At the r²SCAN level, Hf₃Zr₃CrBi₂ [P6̄2m, no. 189] shows a Curie temperature TC of 154 K, a T_MFA of 295 K, a Weiss constant θ of 295 K and a total magnon bandwidth W_mag of 141 meV.
According to r²SCAN+SOC, LaRh₂Cu₄ [I4/mmm, no. 139] has a μ_orb of La (spins ∥ c) of -0.013 Bohr magnetons, a μ_orb of Rh (spins ∥ c) of 0.038 Bohr magnetons and a Rh orbital moment for magnetization along the a axis of 0.077 Bohr magnetons.
According to r²SCAN+rVV10, HgCd₂Se₂S [Cmc2₁, no. 36] has a one-dimensional rms displacement of Hg atoms at 298 K of 0.186 Å, a one-dimensional rms displacement of Cd atoms at 298 K of 0.154 Å, a one-dimensional rms displacement of Se atoms at 298 K of 0.137 Å and a one-dimensional rms displacement of S atoms at 298 K of 0.135 Å.
At the r²SCAN+rVV10 level, the 193Ir Mössbauer parameters of MnIrSb₆ [C2/m, no. 12] shows a Mössbauer quadrupole splitting of iridium of -0.46 mm/s, a Vzz at the Ir nucleus of -2.72 ×10²¹ V/m² and an iridium electric field gradient (EFG) asymmetry parameter of 0.77.